DFT results

When ordered BeSe$_{0.5}$S$_{0.5}$ (I$\bar{4}$2d, no. 122) is calculated with r2SCAN meta-GGA, the low-frequency dielectric constant is 7.3.
We ran r2SCAN meta-GGA on Ga$_{3}$Al$_{2}$P$_{3}$S$_{3}$ (Pmm2, no. 25) and found that its low-frequency dielectric constant is 9.2.
When ZnBeS$_{2}$ (Pmn2$_{1}$, no. 31) is calculated with r2SCAN meta-GGA, the low-frequency dielectric constant is 8.0.
When β-AgI (P63mc) is calculated with r²SCAN and r²SCAN+rVV10, the low-frequency dielectric constant is 6.2. Experiment gives it a static permittivity of 7 (β, wurtzite).